Calculated properties

Compound & Symmetry & Functional & Result & experiment \\
\hline
HgGeSe & Pmn2₁ & r2SCAN+rVV10 & hole effective mass along [010] 0.36 m_0; c-axis hole effective mass 0.52 m_0; hole effective mass along [100] 1.0 m_0 & - \\
C₄H₄FN₃O & P2₁/c & r2SCAN+rVV10 & m_h at 3° to [100] 1.4 m_0; effective mass of holes at 3° to the ab-plane normal 7.4 m_0; hole effective mass along [010] 7.9 m_0 & - \\
Na₂AgBi & Cmcm & r2SCAN+rVV10 & hole effective mass along [100] 0.35 m_0; c-axis hole effective mass 0.40 m_0; hole effective mass along [010] 1.3 m_0 & - \\
KTl₂Co₂F₇ & C2 & r2SCAN+U & hole effective mass along [010] 23 m_0; c-axis hole effective mass 25 m_0 & - \\
K₄Na₂Fe(HF₂)₃F₆ & P2 & r2SCAN+U & hole effective mass along [100] 4.8 m_0; hole effective mass along [010] 11 m_0 & - \\
8H-ZnS & - & DFT-r2SCAN & m_h (∥ ab) 1.1 m_0; c-axis hole effective mass 1.3 m_0 & ZnS (hexagonal): hole mass 1.4 m_e (along c, heavy hole); ZnS (α, P63mc): hole mass 0.5 m_e (in the basal plane) \\
C₁₄H₉Cl₃N₂ & P-1 & r2SCAN+rVV10 & hole effective mass along [010] 2.8 m_0; effective mass of holes at 16° to the ab-plane normal 22 m_0 & - \\
RbMgScF₆ & Imma & DFT-r2SCAN & c-axis hole effective mass 14 m_0; hole effective mass along [100] 15 m_0; hole effective mass along [010] 26 m_0 & - \\
La₄FeOS₆ & P6₃mc & DFT-r2SCAN & c-axis hole effective mass 11 m_0 & - \\
CsAgIn₂Cl₈ & R-3 & r2SCAN+rVV10 & m_h (∥ ab) 12 m_0 & - \\
NiCoP2O7 & C2 & r2SCAN+U & m*_h (6° off [101]) 8.6 m_0; m*_h (15° off [10−1]) 48 m_0 & - \\
Na₂TlHoI₆ & R3 & r2SCAN+rVV10 & m_h (∥ ab) 1.8 m_0; c-axis hole effective mass 2.4 m_0 & - \\
RbLiPtBr₆ & P312 & r2SCAN+rVV10 & m_h (∥ ab) 5.9 m_0; c-axis hole effective mass 4.4 m_0 & - \\
LiPmGeO₄ & Pbcn & DFT-r2SCAN & hole effective mass along [100] 2.4 m_0; c-axis hole effective mass 2.6 m_0; hole effective mass along [010] 27 m_0 & - \\
Li₃SrCuN₂ & I4₁md & DFT-r2SCAN & m_h (∥ ab) 1.1 m_0 & - \\
LaGdN2 & R-3m & DFT-r2SCAN & m_h (∥ ab) 0.46 m_0; c-axis hole effective mass 0.63 m_0 & - \\